## metallic rhodium (Rh) in Fm$\bar{3}$m, W impurity on the (111) surface, vicinal (332) face without reconstruction, 12.3 Å terraces separated by close-packed B ledges (triangular microfacets), one W solute per 8.0 Å of ledge, replacing an outermost-layer Rh atom at the foot of the ledge
DFT (PBEsol) results
magnetic moment on the W atom: 0.0 Bohr magnetons